tetragonal molybdenum disilicide, (001) surface, 7.8 Å film; PBEsol; mean nearest-neighbor separation: 2.524 Å; separation of the film's two opposite outermost atomic planes: 6.274 Å; shortest interatomic distance: 2.508 Å
HfZrSe4 in C2/m, sheet, 1 layer; PBE+D3(BJ); mean nearest-neighbor separation: 2.675 Å; thickness d from the bottommost to the topmost atom: 3.183 Å; lattice parameter a: 3.746 Å; b: 6.476 Å
tungsten (W), (001)-oriented slab, about 8 Å thick, with Mo for the outermost W; PBEsol; mean nearest-neighbor separation: 2.508 Å; thickness d from the bottommost to the topmost atom: 7.229 Å; distance from a substituted site to the nearest host atom in the film: 2.340 Å
TaMoN2, (10-10)-oriented slab, about 7 Å thick, with P for the outermost N; PBEsol; mean nearest-neighbor separation: 2.184 Å; thickness d from the bottommost to the topmost atom: 7.860 Å; distance from a substituted site to the nearest host atom in the film: 2.515 Å